Simulation summary

ordered Mg$_{0.75}$Zn$_{0.25}$Ga in Immm, (100) face, 7.5 Å film | vdW-DF3-opt1 (remark: doubtful: it includes the strain energy of another functional's geometry) | surface energy: 0.74 J/m²
AlGa$_{2}$B$_{2}$As$_{5}$ in Cm, (010) face, 7.4 Å film | DFT (PBEsol) | surface energy: 0.75 J/m²
Hf5Pd3 in P4/mmm, (110) surface, 4.6 Å film | r2SCAN meta-GGA | surface energy: 1.84 J/m²
Al$_{2}$Ga$_{3}$As$_{4}$Sb in Cm, (010) face, 4.1 Å film | r2SCAN meta-GGA | surface energy: 0.57 J/m²
BaI4 in P-1, (010) surface, 15.7 Å film | DFT (PBEsol) | surface energy: 0.18 J/m²
MnCuSrGe$_{2}$ in I$\bar{4}$m2, (100) face, 8.4 Å film | DFT (PBEsol) | surface energy: 1.26 J/m²
Au$_{5}$ScY$_{4}$ in P4/mmm, (110) face, 9.9 Å film | HSE06 hybrid DFT (remark: doubtful: it includes the strain energy of another functional's geometry) | surface energy: 1.08 J/m²
SrAg2GaS4 in I-42m, (100) surface, 10.1 Å film | DFT (PBEsol) (remark: doubtful: the cells may differ in a second way, such as a distortion that only some of them made, so their differences needn't come from the stated change) | surface energy: 0.46 J/m²
cassiterite (stannic oxide), (101) face, 13.3 Å film | r2SCAN+SOC (remark: doubtful: it includes the strain energy of another functional's geometry) | surface energy: 1.74 J/m²
TlRbO in C2/m, (110) face, 10.6 Å film | HSE06 hybrid DFT | surface energy: 0.21 J/m²
fcc neptunium dihydride, (111) face, 5.9 Å film | rVV10 (remark: not the ground state; doubtful: it includes the strain energy of another functional's geometry) | surface energy: 1.10 J/m²
NbMo6 in R-3m, (10-11) surface, 7.6 Å film | SCAN+rVV10 (remark: doubtful: it includes the strain energy of another functional's geometry) | surface energy: 3.58 J/m²
GaZnPdRu in F$\bar{4}$3m, (110) face, 8.5 Å film | HSE06 hybrid DFT (remark: doubtful: it includes the strain energy of another functional's geometry) | surface energy: 1.75 J/m²
CaZrV2O8 in I-4m2, (100) surface, 3.5 Å film | r2SCAN+D3(BJ)-ATM | surface energy: 0.80 J/m²
ordered InAs$_{0.5}$Sb$_{0.5}$ in C2/m, (010) face, 10.1 Å film | HSE06 hybrid DFT (remark: doubtful: it includes the strain energy of another functional's geometry) | surface energy: 0.33 J/m²
CaNi2Ga2 in I4/mmm, (100) surface, 6.1 Å film | DFT (PBEsol) | surface energy: 1.23 J/m²
Al$_{2}$Co$_{2}$Ti in R3m, (11$\bar{2}$0) face, 4.1 Å film | PET-OMat-S (machine-learned potential) (remark: doubtful: the cells may differ in a second way, such as a distortion that only some of them made, so their differences needn't come from the stated change) | surface energy: 1.61 J/m²
Ag$_{3}$Te$_{2}$ in P$\bar{4}$2$_{1}$m, (001) face, 10.2 Å film | HSE06 hybrid DFT (remark: doubtful: it includes the strain energy of another functional's geometry) | surface energy: 0.20 J/m²
HfTiMoCo in F-43m, (110) surface, 8.8 Å film | MACE-MPA-0 (machine-learned potential) | surface energy: 2.10 J/m²
SnZn$_{2}$As$_{3}$ in Cc, (010) face, 18.3 Å film | r2SCAN meta-GGA | surface energy: 0.71 J/m²
Ni$_{5}$Co in P$\bar{6}$m2, (11$\bar{2}$0) face, 3.7 Å film | HSE06 hybrid DFT (remark: doubtful: it includes the strain energy of another functional's geometry) | surface energy: 1.59 J/m²
Mg2CdHgTe4 in P3m1, (11-20) surface, 4.6 Å film | vdW-DF2 (remark: doubtful: it includes the strain energy of another functional's geometry) | surface energy: 0.28 J/m²
YNi2Zn4 in P42/mnm, (001) surface, 6.0 Å film | DFT-LDA (remark: doubtful: it includes the strain energy of another functional's geometry) | surface energy: 2.02 J/m²
Cd3S2Te in P63mc, (10-10) surface, 11.1 Å film | PET-OMAD-S (machine-learned potential) | surface energy: 0.24 J/m²
Bi$_{4}$Pt$_{3}$Te$_{2}$ in P31m, (10$\bar{1}$0) face, 18.3 Å film | DFT (PBEsol) | surface energy: 0.76 J/m²
PtNiO2 in R-3m, (11-20) surface, 5.7 Å film | r2SCAN meta-GGA (remark: not the ground state) | surface energy: 1.44 J/m²
ordered Hf$_{0.5}$Zr$_{0.375}$Ti$_{0.125}$ in Pmn2$_{1}$, (010) face, 12.6 Å film | r2SCAN+SOC (remark: doubtful: it includes the strain energy of another functional's geometry) | surface energy: 2.03 J/m²
ZrHf$_{2}$Mg in P4mm, (110) face, 8.8 Å film | SCAN+rVV10 (remark: doubtful: it includes the strain energy of another functional's geometry) | surface energy: 1.78 J/m²
HfTa5Mo4 in P4/mmm, (110) surface, 6.8 Å film | r2SCAN meta-GGA | surface energy: 2.69 J/m²
ScNi2Ge2 in I4/mmm, (100) surface, 7.7 Å film | r2SCAN+rVV10 (remark: doubtful: it includes the strain energy of another functional's geometry) | surface energy: 1.89 J/m²
Rb2YScS4 in P-3m1, (11-20) surface, 3.9 Å film | r2SCAN+D3(BJ)-ATM | surface energy: 0.51 J/m²
Rh4Pt5 in I4/mmm, (110) surface, 11.6 Å film | DFT (PBEsol) | surface energy: 2.39 J/m²